Compound  Symmetry  Case  Method  Remark  Result
MgPtAgGa  F-43m  (110) surface, 8.9 Å film  DFT-r2SCAN  -  mean distance to the nearest neighbour 2.655 Å; distance between the film's outermost nuclei 7.857 Å; shortest distance between two atoms 2.509 Å
Ti5Ga  P2/m  -  DFT-r2SCAN  -  volume 16.6 Å³ per atom
LaCu7O12  Im-3  Zn on the Cu site (ZnCu) (6-fold site), site fraction 1/14  DFT-r2SCAN  -  lattice constant a 7.305 Å; mean distance from the doped site to its 6 nearest neighbours 2.037 Å; change in volume per atom 0.644 %
RbMgBi  P4/nmm  Te substituting for Bi, 1 in 8  DFT-r2SCAN  -  substitution energy -0.16 eV
CrPd14Ag  P4/mmm  neutral Pd vacancy (VPd) (site 1 of 5), 32-atom host supercell, chemical potentials taken from the elemental phases  SCAN+rVV10  doubtful: it includes the strain energy of another functional's geometry  defect formation energy 1.30 eV
Rh7Co2  P-31m  neutral Rh vacancy (VRh) (next to 2 Co and 10 Rh), Rh-rich environment, 27 atoms per supercell  DFT-PBEsol  not the ground state  defect formation energy 2.22 eV
Si2CN4  Aea2  Pt on the Si site (PtSi), 12.5% Pt substitution  DFT-PBEsol  doubtful  calculated widest gap near the Fermi level 1.437 eV
Mn2IrAl  F-43m  (1 1 0) surface plane, 4.1 Å thick  DFT (LDA)  -  density of states within about 0.2 eV of the Fermi level 0.714 states/eV per atom; spin polarisation near the Fermi level -17.55 %; largest spin moment on one atom 4.092 μB
BaZrO3  I4/mcm  C on the O site (CO) (6-fold site), site fraction 1/24  DFT-HSE06  doubtful: it includes the strain energy of another functional's geometry  substitution energy 8.88 eV
CaCoGa4  P21/m  Ir on the Co site (IrCo), site fraction 1/4  r²SCAN+rVV10  -  density of states within about 0.4 eV of the Fermi level 0.461 states/eV per atom
Y3ScIr4  P4/mmm  (110) surface, 9.3 Å film  DFT-PBEsol  -  surface energy 1.67 J/m²
Ba4BiSe2  I41/amd  Zr substituting for Ba, 1 in 16  TM  doubtful: it includes the strain energy of another functional's geometry  substitution energy 2.98 eV
MgCu3O4  Cmmm  -  DFT-PBEsol  doubtful  highest zone-centre vibration of the computed cell 567.1 cm⁻¹
HgMg2Se2Te  P3m1  -  B3PW91  -  calculated band gap 1.48 eV
RaSnF6  R-3  (11-20) surface, 3.8 Å film  DFT-HSE06  -  calculated smallest direct gap 7.811 eV
Rh7Ni  Immm  -  PET-OMat-S (machine-learned potential)  -  volume 13.7 Å³ per atom